Simulation summary

## Ta-Al compound TaAl3 (#139), D022 structure, in tension along [001], other stresses relaxed
r²SCAN results
distance between the Ta-Al neighbours that the load stretches most (at 0% tensile strain): 2.861 Å
distance between the Ta-Al neighbours that the load stretches most (at 1% tensile strain): 2.875 Å
distance between the Ta-Al neighbours that the load stretches most (at 2.5% tensile strain): 2.896 Å
distance between the Ta-Al neighbours that the load stretches most (at 5% tensile strain): 2.932 Å
distance between the Ta-Al neighbours that the load stretches most (at 7.5% tensile strain): 2.970 Å
distance between the Ta-Al neighbours that the load stretches most (at 10% tensile strain): 3.009 Å